| Formula | System | Method | Remark | Migration barrier (along [1 0 1]) [eV] |
|---|---|---|---|---|
| monoclinic HfO2 | As_i migration, charge state +3 | RPA+ on r²SCAN's orbitals | this method missed its lab check | 3.45 |